HSE06 hybrid DFT predicts that the $\mathrm{Ir_{Al}}$ defect in w-AlN (q = +2) (remark: from a small supercell, whose images affect the defect strongly) has an on-site IFC of Ir (softest axis) of 17.5 eV/Å², an on-site force constant of Ir along the intermediate principal axis of 34.4 eV/Å² and an on-site force constant of Ir along the stiffest direction of 34.4 eV/Å².